With r2SCAN+U shifted to the HSE06 gap, we obtain for perovskite CrO$_{3}$Tl a refractive index n along [100] at λ = 589 nm of 2.74, a refractive index n along [010] at λ = 589 nm of 2.79 and a refractive index for 589 nm light polarised parallel to the c-axis of 2.78. Calculations on MnSn2F6 (space group C2/c) with r2SCAN+U+rVV10 shifted to the HSE06 gap yield a refractive index n along [010] at λ = 589 nm of 1.71, a n at 589 nm along the indicatrix axis 4° from the crystallographic c axis of 1.71 and a RI at 589 nm (almost normal to the bc plane) of 1.73. Calculations on C$_{13}$H$_{23}$BN$_{2}$ (space group P2$_{1}$, monoclinic) with r2SCAN+rVV10 shifted to the HSE06 gap yield a refractive index n along [010] at λ = 589 nm of 1.64, a RI at 589 nm (almost normal to the bc plane) of 1.74 and a n at 589 nm along the indicatrix axis 5° from the crystallographic c axis of 1.76. Calculations on C14H17ClN2 (space group P-1) with r2SCAN+rVV10 shifted to the HSE06 gap yield a refractive index at 589 nm for light polarized at 24° to b of 1.73, a n at 589 nm along the indicatrix axis 39° from the crystallographic c axis of 1.75 and a refractive index at 589 nm for light polarized at 51° to a of 1.89. With r2SCAN+rVV10 shifted to the HSE06 gap, we obtain for BaBr$_{4}$Ca (space group P2/c, monoclinic) a n at 589 nm along the indicatrix axis 35° from the crystallographic c axis of 1.81, a refractive index n along [010] at λ = 589 nm of 1.82 and a refractive index at 589 nm for light polarized at 46° to a of 1.83. Calculations on Br$_{2}$CsFGe (space group Cm, monoclinic) with r2SCAN+rVV10 shifted to the HSE06 gap yield a refractive index at 589 nm normal to the ab plane of 1.73, a refractive index n along [010] at λ = 589 nm of 2.38 and a refractive index n along [100] at λ = 589 nm of 2.39. Calculations on Cl$_{9}$Mg$_{2}$PbRb$_{3}$ (space group P-3m1, trigonal) with r2SCAN+rVV10 shifted to the HSE06 gap yield an ordinary refractive index at 589 nm of 1.77 and a refractive index for 589 nm light polarised parallel to the c-axis of 1.79. Calculations on La$_{3}$O$_{6}$Ti (space group Cmc2$_{1}$, orthorhombic) with r2SCAN+U shifted to the HSE06 gap yield a refractive index n along [100] at λ = 589 nm of 2.10, a refractive index n along [010] at λ = 589 nm of 2.15 and a refractive index for 589 nm light polarised parallel to the c-axis of 2.03. With r2SCAN shifted to the HSE06 gap, we obtain for Ca$_{7}$IrN$_{6}$ (space group Ibam, orthorhombic) a refractive index n along [100] at λ = 589 nm of 1.83, a refractive index n along [010] at λ = 589 nm of 2.31 and a refractive index for 589 nm light polarised parallel to the c-axis of 2.61. Calculations on Bi$_{2}$Cl$_{9}$CsTl$_{2}$ (space group P-3m1, trigonal) with r2SCAN+rVV10 shifted to the HSE06 gap yield an ordinary refractive index at 589 nm of 2.10 and a refractive index for 589 nm light polarised parallel to the c-axis of 2.14. Calculations on AgAs$_{2}$Ga$_{3}$Se$_{2}$ (space group P-4m2, tetragonal) with r2SCAN shifted to the HSE06 gap yield an ordinary refractive index at 589 nm of 3.15 and a refractive index for 589 nm light polarised parallel to the c-axis of 3.41. Calculations on Ba3CuPtO6 (space group C2/c) with r2SCAN shifted to the HSE06 gap yield a refractive index n along [010] at λ = 589 nm of 2.10, a n at 589 nm along the indicatrix axis 35° from the crystallographic c axis of 2.11 and a refractive index at 589 nm for light polarized at 38° to a of 2.26.